We ran r2SCAN+rVV10 on a C atom (in a molecule with no bond to the surface; bonded to 2 H and 2 C; one of 2 alike) of intact adsorbed butanal on α-cristobalite SiO2(101) with 2.4 OSiMe3 and 2.4 OH per nm² (coverage 0.61 per nm²) (remark: one of several forms of this termination; at best metastable, as a reacted form is lower) and found that its interatomic distance between bonded C and H atoms is 1.09 Å, its minimum C–C bond length is 1.52 Å, its d_max(C–C) is 1.53 Å and its height z (z = 0 at the top heavy atom of the adsorbate-free surface) is -0.4 Å.
When a C atom (bonded to H, 2 C and Ru, and to Hf of the surface; one of 2 alike) of intact adsorbed RuCp2 on bare m-HfO2(001) surface (adsorbed at a surface density of 0.95 × 10¹⁴ per cm²) is calculated with r2SCAN+rVV10 (remark: the surface is metastable, as it has a lower form; a bond of the surface opens), the interatomic distance between bonded C and H atoms is 1.08 Å, the minimum C–C bond length is 1.43 Å, the d_max(C–C) is 1.47 Å, the interatomic distance between bonded C and Ru atoms is 2.15 Å, the C–Hf bond length to the surface is 2.67 Å and the height z (z = 0 at the top heavy atom of the adsorbate-free surface) is 1.7 Å.